Calculated properties

[PET-OMat-S (machine-learned potential)] Co3PtGe4 (Pm): bulk modulus B_0 = 150 GPa
[SevenNet-0 (machine-learned potential)] AuAg2Ni9C3 (P-3m1): bulk modulus B_0 = 179 GPa
[PET-MAD-S 1.6+D3(BJ) (machine-learned potential)] Sr2RaF6 (I4/mmm): bulk modulus B_0 = 59 GPa
[GGA-PBEsol] Ga2Cu3Pd4 (P-3m1): bulk modulus B_0 = 179 GPa
[PET-MAD-S 1.6 (machine-learned potential)] CsPo (P63/mmc): bulk modulus B_0 = 13 GPa
[GGA-PBEsol] Sn2HfSiO8 (Immm): bulk modulus B_0 = 210 GPa
[r²SCAN] ordered KI0.5Cl0.5 (P4/mmm): bulk modulus B_0 = 14 GPa
[MACE-MPA-0 (machine-learned potential)] NiCuIr2Ti12 (Fm-3): bulk modulus B_0 = 153 GPa
[r2SCAN+D3(BJ)] MoTaS4 (Pmma): bulk modulus B_0 = 57 GPa
[PET-OMat-S+D3(BJ) (machine-learned potential)] CsRbAuP (Ama2): bulk modulus B_0 = 21 GPa
[PET-MAD-S 1.6 (machine-learned potential)] AuSnSb2 (I-42d): bulk modulus B_0 = 53 GPa
[PET-OMat-S (machine-learned potential)] Cu5Sc (F-43m): bulk modulus B_0 = 118 GPa
[EAM (force field)] AlCu5Co2 (Pmm2): bulk modulus B_0 = 99 GPa
[rVV10] ordered HfS0.2Se1.6Te0.2 (Cm): bulk modulus B_0 = 34 GPa
[GGA-PBEsol] NaK2BP2 (C2/m): bulk modulus B_0 = 22 GPa
[GGA-PBEsol] IrRh2Al4 (Cmmm): bulk modulus B_0 = 182 GPa